DFT results

1. MnNiI6 [C2/m]: r2SCAN+U+rVV10 N(EF) with SOC 0.54 per eV per atom
2. BiLaLi [P63/mmc]: r2SCAN+rVV10 N(EF) with SOC 0.65 per eV per atom